First-principles data

r2SCAN+rVV10 predicts that a neutral Pd self-interstitial (Pdᵢ) in Y₃RhPd₂InSn₂ [Cm] (27-atom cell, from the pure elements) (remark: doubtful: it includes the strain energy of another functional's geometry) has an E_form of 1.4 eV.
HSE06+D3(BJ) gives Cu3Al2InSe6 [C2] a theoretical bandgap of 1.5 eV.
HSE06 gives Li₈O₂BrCl₃ [Amm2] a ΔH_f of -1.9 eV per atom.
r²SCAN predicts that a neutral Fe self-interstitial (Feᵢ) in La₂Fe₂GeSi [P4mm] (24-atom cell) has a density of states N(E) averaged over approximately E_F ± 0.4 eV of 0.795 states/eV per atom.
r2SCAN+SOC predicts that a neutral Pd vacancy (site 2 of 4) in Sr2Pd3AsP2 [Immm] (32-atom cell, from the pure elements) (remark: doubtful: it includes the strain energy of another functional's geometry) has an E_form of 1.2 eV.
PBEsol predicts that LaAgSb₂ (100) [P4/nmm] (6.6 Å film) has a specific surface energy of 1.1 J/m^2.
HSE06 predicts that Be2Ge2PSb2As [P1] has an electron effective mass m* of 0.29 m_0.
PBEsol predicts that a neutral Si-site vacancy (V(Si)) in HfTiSi [Pnma] (24-atom cell) has a density of states N(E) averaged over approximately E_F ± 0.4 eV of 1.012 states/eV per atom.
HSE06 gives a neutral N interstitial in La2NTe [Cccm] (32-atom cell, from the pure elements) (remark: doubtful: it includes the strain energy of another functional's geometry) an E_form of -2.5 eV.
PBEsol predicts that neutral Ir on the Al site (Ir(Al)) in TaIrAl [P-62m] (27-atom cell) has a density of states N(E) averaged over approximately E_F ± 0.4 eV of 0.434 states/eV per atom.
LDA gives the (001) surface of Ti2Ge [I4/mmm] (21.4 Å film) a vacuum work function of 3.9 eV.
PBEsol predicts that AgPdAuSn₄ [P2/m] has a density of states N(E) averaged over approximately E_F ± 0.4 eV of 0.379 states/eV per atom and a mixing energy relative to Pd₂AuSn₄ and Ag₂AuSn₄ in the R-3m structure of 5.457 meV atom⁻¹.
PET-MAD-S 1.6+D3(BJ) (machine-learned potential) gives the (11-20) surface of TiSi2C3 [P3m1] (4.7 Å film) a specific surface energy of 2.7 J/m^2.
r2SCAN+SOC gives a neutral C vacancy in Ti2GaC [R-3m] (28-atom cell) a density of states N(E) averaged over approximately E_F ± 0.4 eV of 0.484 states/eV per atom.
WC predicts that Au₅Cu (10-10) [P-62m] (12.7 Å film) has a theoretical bandgap of 0.0 eV.
PBEsol gives a neutral P-site vacancy (V(P)) (site 1 of 6) in GaAlBP₃ [P3m1] (48-atom cell, from the pure elements) an E_form of 3.1 eV.
r2SCAN+SOC gives a neutral Ti vacancy in TiWMn4 [F-43m] (24-atom cell, from the pure elements) (remark: doubtful: it includes the strain energy of another functional's geometry) an E_form of 3.8 eV.
HSE06 gives the (100) surface of Sc4GeS3 [I4/mmm] (5.2 Å film) a theoretical bandgap of 0.0 eV.
mTASK gives Ag₄Al₅ (100) [P-1] (16.1 Å film) a density of states N(E) averaged over approximately E_F ± 0.2 eV of 0.263 states/eV per atom.
PBEsol predicts that CaNiAgGe (100) [P4/nmm] (3.9 Å film) has a density of states N(E) averaged over approximately E_F ± 0.2 eV of 0.890 states/eV per atom.
MS1 gives Ta5WC6 [C2/m] (remark: doubtful) a density of states N(E) averaged over approximately E_F ± 0.4 eV of 0.347 states/eV per atom.
OFR2 predicts that Ba-site Ce (Ce(Ba)) in BaTiO₃ (barium titanate) [Amm2] (1 in 6) (remark: doubtful: the moment doesn't fit the electron count, so bands are partly filled on this k-mesh) has a total spin magnetic moment of the cell of 1.191 μB and a maximum local spin moment of 0.864 μB.
PBEsol predicts that a (10-10) slab of Y₃CuAl₅ (about 12 Å thick (on the ordered crystal's own axes)) has a density of states N(E) averaged over approximately E_F ± 0.2 eV of 0.502 states/eV per atom.
PBEsol predicts that Ge₆C [C2/m] has a density of states N(E) averaged over approximately E_F ± 0.4 eV of 0.083 states/eV per atom.